Calculated properties

TaCo<sub>3</sub> in R-3m
functional: r²SCAN
formation energy: -0.08 eV/atom